Within r2SCAN with half a core hole, an O atom (neighbours In at 2.07 Å (which has 5 O), In at 2.10 Å (6 O), In at 2.13 Å (6 O); 2.88 Å from the defect) at an O vacancy (charge 0; the missing O was bonded to 3 In; nearest metals In at 1.9 Å, In at 2.0 Å, In at 2.3 Å, In at 3.5 Å and In at 3.8 Å) in amorphous 10:1:1 indium-gallium-zinc oxide (1 eV smearing, energy calibration from the experimental ZnO peak position) (remark: such values missed their lab check; a learned potential made the glass; it may ionize in a larger cell) is found to have a leading-edge position of the O K-edge XAS at σ_abs = 0.25 Mb of 530.51 eV, a center of mass of the O K-edge XAS spectrum between 528 and 548 eV of 538.12 eV, an oxygen K-edge absorption peak energy (1st of 2 peaks) of 534.0 eV and an O K-edge XAS peak position (peak 2 of 2) of 539.4 eV.
Within r2SCAN+rVV10, tetrakis(dimethylamido)zirconium adsorbed on a full inhibitor layer of acetylacetone (enol) (bound by Hacac → C5H7O2* + ½ H2; 2.7 per nm²) on clean (111) facet of Cu (lateral cell area: 1.48 nm²) (remark: not checked against measurements) is found to have a molecular ΔE_ads (negative for binding) of -0.70 eV.
the gas-phase electron-impact dissociative ionization e + RuF₂ → RuF⁺ + F + 2e was studied in r2SCAN-D4//ωB97X-D3(BJ) (remark: not checked against measurements), where its thermochemical threshold at 0 K equals 13.60 eV.
An O atom (of a hydroxyl; neighbours Zn at 2.00 Å (which has 4 O), In at 2.33 Å (5 O), In at 2.48 Å (4 O); H at 0.971 Å; 0.97 Å from the defect) at interstitial H (charge -1; as a hydroxyl; nearest metals Zn at 2.5 Å, In at 2.8 Å, Ga at 2.9 Å, In at 2.9 Å and Ga at 3.5 Å) in InGaZnO₄ in a low-density amorphous state at 4.75 g/cm³ was studied in r²SCAN (remark: not checked against measurements; a learned potential made the glass; it may ionize in a larger cell; metals trap two of the electrons, and in HSE06 such forms are almost never as stable as charge +1; includes a lasting rearrangement of the glass; without the cell's charged background, about 0.2 eV higher per unit of positive charge; with the core hole its sign may differ), where its initial-state O 1s core-level binding energy shift relative to the O average in the defect-free film equals 0.45 eV and its initial-state O 1s core-level binding energy shift relative to the same atom in the defect-free structure equals 0.74 eV.
The reaction Ru(tmm)(CO)3 → Ru(tmm)(CO)2* + CO* (Ru(tmm)(CO)3 = tricarbonyl(trimethylenemethane)ruthenium) at a full inhibitor layer of trimethoxy(propyl)silane (bound by Si(nPr)(OMe)3 → SiC5H13O2* + CH3O*; 1.3 per nm²) on clean TiSi₂(001) with the C54 structure (lateral cell area: 1.57 nm²) was studied in r2SCAN+rVV10 (remark: the inhibitors move aside, over an unknown barrier; the slab has a lower form), where its Ru–C distance between the reacting atoms in the transition state equals 3.88 Å, its Ru–Ti distance between the reacting atoms in the transition state equals 2.94 Å and its C–Si distance between the reacting atoms in the transition state equals 2.76 Å.
Within r2SCAN+rVV10, a C atom (in C3H9Si; bonded to 3 H and Si) of reacted SiHMe3 (split into C3H9Si (on Ru) and H (on Ru)) on uncovered (0001) face of ruthenium (adsorbed at an areal density of 0.99/nm²) (remark: other products may be lower) is found to have a shortest C–H bond length of 1.09 Å, a maximum C–H bond length of 1.10 Å, a bond distance R(C–Si) of 1.89 Å and a height relative to the topmost heavy atom of the surface before adsorption of 3.5 Å.
Within PBE0-D3(BJ)//ωB97X-D3(BJ), the ionizing collision of an electron with a free PdBr molecule yielding Pd + Br⁺ + 2e (remark: not checked against measurements; includes a large, rough spin-orbit shift) is found to have a thermochemical threshold at 0 K of 14.29 eV.
formation of cyclo[CCH₂CH₂CHCHCH₂CHCH]* and H* from cyclo[CH₂CH₂CHCHCH₂CHCHCH]* on the Rh(211) facet was studied in RPBE//rev-vdW-DF2 (remark: not checked against measurements), where its energy change of the surface reaction, each species adsorbed on its own equals -0.19 eV.
the aqueous cleavage of the Si-O bond of Si(OSiH3)F2-OSiH3 (a cluster model of SiO2) by water (helped by H2PO4⁻) (3 further explicit waters, etchant at 1 mol/L, associative path) was studied in r2SCAN-D4/SMD//B3LYP-D4 (remark: this method missed its lab check; in ωB97M-V/SMD it lies below a neighboring minimum, so is no barrier from that side), where its Gibbs free energy of the second transition state (H transfer) relative to the separated reactants at 25 °C equals 9.2 kJ/mol and its Gibbs free energy of TS3 (H transfer) relative to the separated reactants at 25 °C equals 21.9 kJ/mol.
Within rev-vdW-DF2, SiH3Cl adsorbed on Ni/Si-terminated NiSi(111) precovered with 2.6 Si per nm² (1.16 nm² cell) is found to have a Si–H bond distance in the adsorbate of 1.49 Å and a Si–Cl bond distance in the adsorbate of 2.08 Å.
Within HSE06, the B(Mo) defect in 2H-MoS₂ (space group P6₃/mmc) (using elemental reference phases for the atomic chemical potentials) (remark: a hybrid suits this metal reservoir poorly; not checked against measurements) is found to have a formation energy (EF = Eg/2) of 5.19 eV, a most stable charge state with the Fermi level at midgap of -1 e, a defect formation energy of the 0 charge state for EF at the valence band edge of 5.62 eV, a defect formation energy of the -1 charge state for EF at the valence band edge of 5.92 eV and a defect formation energy of the -2 charge state for EF at the valence band edge of 6.97 eV.
wurtzite GaN with Mg on 2.08% of the cation sites and O on 2.08% of the anion sites (stress-free, one quasi-random Ga47MgN47O cell) was studied in r2SCAN+rVV10, where its cell volume per cation equals 22.66 Å³, its lattice parameter ratio c/a equals 1.628 and its average internal parameter u equals 0.3771.
the gas-phase dissociation InCl(NEt2)⁻ → InCl + NEt2⁻ was studied in ωB97M-V//ωB97X-D3(BJ) (remark: not checked against measurements), where its dissociation energy D_0 equals 2.35 eV.
Within r2SCAN+rVV10, the band of the symmetric N-H stretch of hydrogen-bonded NH2 bonded to Al (one mode per cell) at the reacting site after the step N-H* + Hf(NMe2)4 → N-Hf(NMe2)3* + HNMe2 on AlN(10-10), with one NH2 on each top Al and one H on each top N (0.9 nm² cell) (remark: noisy force constants; the product may have lower forms) is found to have a harmonic vibrational wavenumber ν̃ of 3434 1/cm and an ω_harm (D in place of H) of 2488 1/cm.
C₂H₂* → CHC* + H* on Mo(110) already carrying 10.7 × 10¹⁴ O adatoms/cm² (simulation cell of 1.12 nm² in the surface plane) was studied in harmonic transition-state theory on r2SCAN+rVV10//rev-vdW-DF2 (remark: the same calculation in rev-vdW-DF2 missed its lab check on clean surfaces' barriers; the layer has a lower arrangement that the search missed; the layer rearranges into a higher form than its reference, and a lower one may exist), where its log10(k1/s⁻¹), forward step, T = 200 °C equals -1.8, its log10(k1/s⁻¹), forward step, T = 300 °C equals 0.9 and its log10(k1/s⁻¹), forward step, T = 400 °C equals 2.8.
Within rev-vdW-DF2, an ordered monolayer of the sulfonic acid C4H10O3S (R-SO3H → RSO3* + ½ H2, R = butyl) on bare W(110) (3.54 molecules per nm², 1 per cell) (remark: this kind of calculation missed its lab check; such tilts were far too large) is found to have a chain tilt angle from the surface normal of 70 °.
The reaction Zn(NMe2)* + F* + Ga(NMe2)3(g) → Zn(NMe2)2* + GaF(NMe2)2(g) at a top Zn atom (originally bonded to 4 F and 1 O) on F-terminated wurtzite ZnO(101̄0) with 11.9 F/nm² (lateral cell area of 1.34 nm²) was studied in rev-vdW-DF2//r2SCAN+rVV10 (remark: not checked against measurements; the last uptake includes an O atom's return to its site; the surface is metastable, as it has a lower form), where its reaction energy for uptake of the ligand equals -0.50 eV.
Within GGA-PBEsol, cleavage along a (0001) plane doped with Sb at Co sites in Co (space group P6₃/mmc) (1 Sb per 4 primitive in-plane unit cells (planar density 4.78 × 10¹⁴ cm⁻²), electrically neutral cell, fracture plane between layers 1.98 Å apart, Sb inside the crystal before fracture) is found to have a q_Bader(Sb) of 0.37 e, a d_min(Sb-Co) of 2.457 Å, an atomic magnetic moment of antimony of 0.07 μB and a dilation normal to the plane of the sheet of 0.22 Å.
Within rev-vdW-DF2, surface-bound Al(CH₃) on the mixed Al/Ir-terminated (110) plane of IrAl (simulation cell of 1.02 nm² in the surface plane) (remark: at best metastable in rev-vdW-DF2; a forced packing, past saturation) is found to have a Φ(θ = 11.7 nm⁻²) of 3.85 eV and a mean net charge per adsorbate from Bader analysis, coverage 11.7 per nm² of 0.88 e.
Within r²SCAN, the 180° domain wall on (100) in polar orthorhombic (Pca21) HfO2 (with the tetragonal pattern kept and the polar layers in register, at -3% biaxial strain across the polar axis) (remark: not checked against measurements) is found to have a domain wall energy per unit area of 325.7 mJ/m², a barrier for the whole wall to move one step, with oxygen staying in its cation tetrahedron of 74.5 mJ/m² and a cross-wall polarization change (O staying in its cation tetrahedron) of 124.2 μC/cm2.
the gas-phase dissociative electron attachment e⁻ + Mo(NtBu)H2 → MoH2 + NtBu⁻ was studied in PBE0-D3(BJ)//ωB97X-D3(BJ) (remark: not checked against measurements), where its thermochemical threshold at 0 K equals 4.07 eV.
a 4-atom Ru cluster on monolayer 1T-PtSe2 (lowest form found, unreacted with the surface) was studied in r2SCAN+rVV10 (remark: this method missed its lab check; rests on an intact structure that is metastable against reacting with the surface), where its average adatom–adatom binding energy per atom of the cluster, isolated-adatom reference (positive = attractive) equals 0.80 eV, its reaction energy for cluster(N) → cluster(N−1) + isolated adatom, all adsorbed equals 1.61 eV, its energy per atom relative to the bulk metal equals 2.85 eV, its binding energy per atom relative to free atoms (positive = bound) equals 3.82 eV and its fragmentation energy into adsorbed clusters of 2 and 2 atoms equals 2.95 eV.
Within HSE06-D3(BJ)//r2SCAN+rVV10, the reaction Zr* + 4 F* + Al(CH3)3(g) → ZrF3(CH3)(g) + AlF(CH3)2(g) at the added Zr atom (originally bonded to 6 F) on β-ZrF₄(100) with one added ZrF₄ unit (lateral cell area of 1.54 nm²) (remark: r2SCAN+rVV10 missed its lab check on which materials etch) is found to have an energy change of the overall reaction per etched atom of 1.85 eV.
Within RPBE + dilute-defect thermodynamics with r2SCAN vibrations, the V(Al) defect in CuAl (space group C2/m) (mult. 4, site sym. m, lowest such form obtained, beta = 125°) (remark: the same calculation in r2SCAN missed its lab check on diffusion in compounds) is found to have a log10 ceq (per lattice site) at 400 °C, stoichiometric composition of -9.2, a log₁₀ of the thermal-equilibrium defect concentration per lattice site at 400 °C for an 0.2 at.% Al excess of -9.6 and a log₁₀ of the thermal-equilibrium defect concentration per lattice site at 400 °C for an 0.2 at.% Cu excess of -9.0.